trigonal Li6Rh7Ir2 (P-3c1) by a learned potential, on a structure that the potential relaxed and DFT didn't -> MLIP-relaxed volume (no DFT relaxation) 14.14 Å3/atom, MLIP formation energy (MLIP-relaxed structure, no DFT relaxation) 0.013 eV atom⁻¹, MLIP energy above competing phases (MLIP-relaxed structure, no DFT relaxation) 136 meV/atom
tetragonal MgPd2Al2 (P4/mbm) by a learned potential, on a structure that the potential relaxed and DFT didn't -> MLIP-relaxed volume (no DFT relaxation) 15.51 Å3/atom, MLIP formation energy (MLIP-relaxed structure, no DFT relaxation) -0.757 eV atom⁻¹, MLIP energy above competing phases (MLIP-relaxed structure, no DFT relaxation) 33 meV/atom
trigonal Ti2InN (P-3m1) by a learned potential, on a structure that the potential relaxed and DFT didn't -> MLIP-relaxed volume (no DFT relaxation) 14.51 Å3/atom, MLIP formation energy (MLIP-relaxed structure, no DFT relaxation) -0.981 eV atom⁻¹, MLIP energy above competing phases (MLIP-relaxed structure, no DFT relaxation) 152 meV/atom
TlCa2N2 (I4/mmm) by a learned potential, on a structure that the potential relaxed and DFT didn't -> MLIP-relaxed volume (no DFT relaxation) 16.98 Å3/atom, MLIP formation energy (MLIP-relaxed structure, no DFT relaxation) -0.454 eV atom⁻¹, MLIP energy above competing phases (MLIP-relaxed structure, no DFT relaxation) 143 meV/atom
rhombohedral Zr2BeB3 (R-3) by a learned potential, on a structure that the potential relaxed and DFT didn't -> MLIP-relaxed volume (no DFT relaxation) 10.78 Å3/atom, MLIP formation energy (MLIP-relaxed structure, no DFT relaxation) -0.872 eV atom⁻¹, MLIP energy above competing phases (MLIP-relaxed structure, no DFT relaxation) 8 meV/atom
KLa2Os2Ge2O (P4/nmm) by a learned potential, on a structure that the potential relaxed and DFT didn't -> MLIP-relaxed volume (no DFT relaxation) 22.05 Å3/atom, MLIP formation energy (MLIP-relaxed structure, no DFT relaxation) -0.901 eV atom⁻¹, MLIP energy above competing phases (MLIP-relaxed structure, no DFT relaxation) 234 meV/atom
orthorhombic Sc3Ge3Te (Pmmn) by a learned potential, on a structure that the potential relaxed and DFT didn't -> MLIP-relaxed volume (no DFT relaxation) 20.08 Å3/atom, MLIP formation energy (MLIP-relaxed structure, no DFT relaxation) -0.847 eV atom⁻¹, MLIP energy above competing phases (MLIP-relaxed structure, no DFT relaxation) 55 meV/atom
NaBa4CuW2O12 (R-3m) by a learned potential, on a structure that the potential relaxed and DFT didn't -> MLIP-relaxed volume (no DFT relaxation) 13.40 Å3/atom, MLIP formation energy (MLIP-relaxed structure, no DFT relaxation) -2.582 eV atom⁻¹, MLIP energy above competing phases (MLIP-relaxed structure, no DFT relaxation) 26 meV/atom